Computed values

| Formula | Space group | System | Functional | Remark | Result |
|---|---|---|---|---|---|
| Sc₂YN₃ (010) surface | Immm | 9.4 Å film | HSE06 | - | calculated band gap 1.20 eV |
| omega-Ti | - | - | r2SCAN | - | electronic DOS in a window of about ±0.4 eV centered on the Fermi energy 0.996 states/eV per atom |
| TaHfSi (010) surface | Amm2 | 7.1 Å film | PBE | - | specific surface energy 2.04 J m⁻² |
| SnTiS₂Se₂ | Cm | nanosheet, 1 layer | PBE+D3(BJ) | - | average distance from each atom to its closest neighbor 2.507 angstrom; thickness d from the bottommost to the topmost atom 3.034 angstrom; a-axis lattice constant 3.537 angstrom; b 6.446 angstrom |
| Ge₃H | - | nanosheet | HSE06 | - | calculated direct gap Eg,dir 0.755 eV |
| AlIn₃P₃Sb | Amm2 | neutral antisite In on the Sb sublattice (In_Sb), 32-atom cell | HSE06 | doubtful: the moment doesn't fit the electron count, so bands are partly filled on this k-mesh | calculated occupied-unoccupied gap 0.000 eV; total spin magnetic moment of the cell 0.997 Bohr magnetons; largest atomic spin magnetic moment 0.142 Bohr magnetons |
| MoTiC₂ (112̄0) surface | R3̄m | 7.6 Å film | WC | doubtful: it includes the strain energy of another functional's geometry | specific surface energy 3.38 J m⁻² |
| Al₂GaIn₂Sb₅ | Cm | - | SCAN | - | calculated widest DOS gap near the Fermi level EF 0.424 eV; calculated occupied-unoccupied gap 0.424 eV |